Calculated properties

Crystal & Space group & Functional & Shear modulus of elasticity [GPa] & Elastic modulus (E) [GPa] & expt. \\
\hline
Dy3Ni3Cu & Cmcm & DFT-r2SCAN & 22 & 62 & - \\
triclinic VCoO₃ & P-1, #2 & r2SCAN+U & 76 & 200 & - \\
tetragonal WP₂O₇ & I-42d, #122 & DFT-r2SCAN & 50 & 130 & - \\
moganite (SiO2) & C2/c & DFT-PBEsol & 25 & 52 & SiO2 (amorphous): Young's modulus = 72.4 GPa (fiber); SiO2 (amorphous, silica glass): shear modulus = 31.2 GPa \\
triclinic Mo₃Sr₈BaO₁₈ & P1, #1 & DFT-r2SCAN & 42 & 112 & - \\
monoclinic Sc₂Au₄PtMgO₈ & C2/m, #12 & DFT-r2SCAN & 43 & 118 & - \\
orthorhombic Zr₂WO₄(PO₄)₂ (zirconium tungsten phosphate) & Pbcn, #60 & DFT-r2SCAN & 37 & 93 & Young's modulus = 74 GPa (ceramic, sintered with MgO additive, about 97% dense) \\
ScZr4ZnSb2 & I4/mcm & r2SCAN+rVV10 & 58 & 149 & - \\